Calculated properties

Formula; Symmetry; Case; Theory; ¹⁷O A_iso [MHz]; ¹⁷O anisotropic HFCC A_aniso (A∥ = A_iso + 2A_aniso) [MHz]; e²qQ/h for ¹⁷O [MHz]; Local spin population from Voronoi analysis [electrons]
monoclinic HfO2; P21/c; Ti on Hf's site next to interstitial O, charge +1, spin 1/2, about C1 symmetry, nucleus: O with 3 Hf at 2.06 to 2.12 Å and 1 O at 2.22 Å, 2.22 Å from the atom with the most spin; PBEsol on HSE06 geometries; -19.4; -28.2; -1.81; 0.176